Simulation summary

Crystal  Space group  Case  Method  Remark  Electron affinity [eV]  experiment
Sn3SeTe2  P-3m1  (10-10) face, t_film = 15.1 Å  HSE06@PBE  -  4.00  -
Al4GaP4As  Cm  (010) face, t_film = 5.9 Å  PBE  -  5.07  -
3R-MoSSe  R3m  sheet, 2 layers  HSE06@PBE  doubtful  3.20  -
Zn3Cd2S5  R3m  (11-20) face, t_film = 4.0 Å  rev-vdW-DF2  -  3.91  -
InAlO3  R3c  (11-20) face, t_film = 7.7 Å  HSE06@PBE  -  4.52  -
Si2CN4  Aea2  (100) face, t_film = 13.8 Å  LDA  -  3.21  -
Pb2Si3C5  C2  (100) surface, 7.5 Å film  PBE  -  3.40  -
MgGaAlO4  R3m  (11-20) face, t_film = 4.8 Å  SCAN  -  3.60  -
GaPO4  I-4  (100) surface, 7.4 Å film  SCAN  -  5.30  -
thortveitite-type cadmium pyrovanadate  -  (110) face, t_film = 10.9 Å  PBE  -  4.54  -
YGaO3  C2/m  (001) surface, 12.0 Å film  PBEsol  -  4.73  -
HgZnSe2  P3m1  (11-20) surface, 8.3 Å film  PBEsol  -  4.41  -
BiSb  R3m  (11-20) surface, 11.2 Å film  rSCAN  -  4.39  -
CdHgSSe  R3m  (11-20) surface, 6.4 Å film  PBEsol  -  4.45  -
InGa2P2As  Imm2  (100) surface, 8.1 Å film  PBEsol  -  3.98  -
Mg2AsI  R3m  (11-20) face, t_film = 6.6 Å  PBE  doubtful: the cell's symmetry or starting geometry may have kept it from a lower structure  3.54  -
β-silicon nitride  P6_3/m  (0001) face, t_film = 4.4 Å  PBE0@PBE  -  3.80  Si3N4 (amorphous): electron affinity 2 eV
NbLiS3  R-3  (11-20) face, t_film = 9.2 Å  PBEsol  -  5.49  -
GaLiSSe  Pmn2_1  (100) face, t_film = 7.8 Å  PBE  -  3.49  -
magnesium selenide (MgSe)  -  thin (11-20)-oriented layer, approximately 8 Å thick  PBEsol  -  3.45  -
Bi2Te3  R-3m  sheet, 3 layers  HSE06  -  4.38  Bi2Te3 (R-3m): electron affinity 5.2 eV
GaCuSSe  Cc  (010) face, t_film = 3.8 Å  PBE  -  3.63  -
HfSSe  -  S(Se)^× defect in a sheet, 36-atom host supercell  LDA  -  5.40  -
NaSb  P2_1/c  (001) face, t_film = 11.2 Å  PBE  -  2.69  -